First-principles data

r2SCAN predicts that an O atom (bonded to 4 In at 2.10 to 2.41 Å) in amorphous-phase In2O3 (no defects, quench #6) (remark: such values missed their lab check; a learned potential made the glass) has a quadrupole coupling C_Q of ¹⁷O of 2.38 MHz and a field-gradient asymmetry η of 0.38.